Simulation summary

Calculations on monoclinic intermetallic TaPt$_5$ [#12] (+3% biaxial strain in the (001) plane) with vdW-DF-C09 yield an electronic DOS in a window of about ±0.2 eV centered on the Fermi energy of 0.676 states/eV per atom, a ΔE vs. the undeformed cell of 29.77 meV per atom and a direction-averaged in-plane stress σ$_{ip}$ (positive for tension) of 9.838 GPa.

With HSE06, we obtain for Ti2GaN [R-3m] (+2.25% shear strain between [1-100] and [0001]) an electronic DOS in a window of about ±0.2 eV centered on the Fermi energy of 0.290 states/eV per atom, a mean Fermi speed of 4.320 10⁵ m/s, a ΔE vs. the undeformed cell of 2.105 meV per atom and a shearing stress of 2.362 GPa.

With vdW-DF3-opt1, we obtain for cubic ordered Hf$_{0.5}$Ti$_{0.5}$Zn [#225] an electronic DOS in a window of about ±0.2 eV centered on the Fermi energy of 0.329 states/eV per atom and a mean Fermi speed of 2.892 10⁵ m/s.

Calculations on rhombohedral intermetallic Sr$_2$Y [#166] (on the lattice of Sr2Ca) with HISS yield an electronic DOS in a window of about ±0.2 eV centered on the Fermi energy of 1.767 states/eV per atom and a mean Fermi speed of 2.426 10⁵ m/s.

Calculations on orthorhombic CaZnSi (calcium zinc silicide) [#74] (on the lattice of CaAlSi) with optB88-vdW yield an electronic DOS in a window of about ±0.2 eV centered on the Fermi energy of 0.363 states/eV per atom.

Calculations on cubic intermetallic WV [#227] with HSE06 yield an electronic DOS in a window of about ±0.2 eV centered on the Fermi energy of 0.782 states/eV per atom.

With HSE06, we obtain for tetragonal CdPbSe$_2$ (cadmium lead selenide) [#123] an electronic DOS in a window of about ±0.2 eV centered on the Fermi energy of 0.111 states/eV per atom, an isotropic shear modulus μ (Hill approximation) of 28.08 GPa, a modulus of elasticity (Hill average) of 72.16 GPa, a single-crystal elastic constant C11 of 91.94 GPa, a single-crystal elastic constant C12 of 51.06 GPa and a single-crystal elastic constant C13 of 23.74 GPa.

Calculations on orthorhombic intermetallic NbPt$_2$ [#71] (-0.8% biaxial strain in the (001) plane) with SOGGA11 yield an electronic DOS in a window of about ±0.2 eV centered on the Fermi energy of 0.520 states/eV per atom, a mean Fermi speed of 6.428 10⁵ m/s, a ΔE vs. the undeformed cell of 3.126 meV per atom and a direction-averaged in-plane stress σ$_{ip}$ (positive for tension) of -3.854 GPa.

With HSE06, we obtain for orthorhombic intermetallic Mo$_3$Co [#65] an electronic DOS in a window of about ±0.2 eV centered on the Fermi energy of 0.469 states/eV per atom and a mean Fermi speed of 6.333 10⁵ m/s.

With PBEsol, we obtain for tetragonal intermetallic HfZrCuZn [#99] an electronic DOS in a window of about ±0.2 eV centered on the Fermi energy of 0.933 states/eV per atom, a mean Fermi speed of 2.459 10⁵ m/s, an isotropic shear modulus μ (Hill approximation) of 34.41 GPa, a modulus of elasticity (Hill average) of 94.65 GPa, a single-crystal elastic constant C11 of 148.6 GPa and a single-crystal elastic constant C12 of 114.3 GPa.

With r2SCAN, we obtain for orthorhombic intermetallic LuHfZr$_2$ [#65] an electronic DOS in a window of about ±0.2 eV centered on the Fermi energy of 1.420 states/eV per atom, a mean Fermi speed of 3.504 10⁵ m/s, a Drude ħω_p (rms average over x, y and z) of 4.861 eV and an orientationally averaged ρλ figure of merit of 8.491 10⁻¹⁶ Ω m².

With rev-vdW-DF2, we obtain for Mn [R-3m] (at 10 GPa) an electronic DOS in a window of about ±0.2 eV centered on the Fermi energy of 1.385 states/eV per atom and a mean Fermi speed of 3.014 10⁵ m/s.

With HSE12, we obtain for VFeSb [P63/mmc] an electronic DOS in a window of about ±0.2 eV centered on the Fermi energy of 0.149 states/eV per atom.

Calculations on Ba2Zn [I4/mcm] with OFR2 yield an electronic DOS in a window of about ±0.2 eV centered on the Fermi energy of 1.065 states/eV per atom.

Calculations on KAg2SbSe4 [I-42m] with rev-vdW-DF2 yield an electronic DOS in a window of about ±0.2 eV centered on the Fermi energy of 0.045 states/eV per atom.

With AM05, we obtain for orthorhombic W$_4$TiC$_5$ (tungsten titanium carbide) [#38] an electronic DOS in a window of about ±0.2 eV centered on the Fermi energy of 0.552 states/eV per atom.